We ran r2SCAN+rVV10 on Si6C5Ge in #156 (remark: doubtful: it includes the strain energy of another functional's geometry) and found that its formation energy is -0.10 eV/atom.
When lanthanum aluminium oxide in #156 is calculated with PW91, the formation energy is -2.87 eV/atom. Experimentally, LaAlO3 (perovskite, R-3c) has a formation enthalpy of -1801.6 kJ/mol (298 K).
When cubic perovskite lead hafnium oxide (Pmmm initial structure) is calculated with GGA-PBE, the formation energy is -2.53 eV/atom.
We ran SevenNet-0 (machine-learned potential) on PtCoSi in #216 and found that its formation energy is -0.49 eV/atom.